| crystal | space group | theory | remark | highest Γ-point phonon frequency [cm^-1] |
|---|---|---|---|---|
| CsIn4Br5 | I4/m | r²SCAN | without LO-TO splitting | 123 |
| V2MoMn | F-43m | HSE03 | without LO-TO splitting | 323 |